Simulation summary

B$_2$Rh$_3$Tb (space group No. 191)
functional: r²SCAN
resistivity times mean free path along worst axis: 28.1 ×10⁻¹⁶ Ω m²

Br$_5$CaCs$_2$Cu (space group No. 36)
functional: r2SCAN+rVV10
electrons per atom (filled shells, Cs 5p): 6.0
band centre from the valence band top (filled shells, Cs 5p): -8.28 eV
electrons per atom (filled shells, Cu 3d): 9.9
band centre from the valence band top (filled shells, Cu 3d): -0.68 eV
electrons per atom (filled shells, Br 4p): 5.7
band centre from the valence band top (filled shells, Br 4p): -3.15 eV

AuClCs$_2$Hg (space group No. 129)
functional: r2SCAN+rVV10
mean electron effective mass: 0.33 m_e

HfNiSi$_2$Zr (space group No. 12)
functional: r²SCAN
colour CIELAB (L*): 75
colour CIELAB (a*): 2
colour CIELAB (b*): 5
colour CIELAB (C*): 6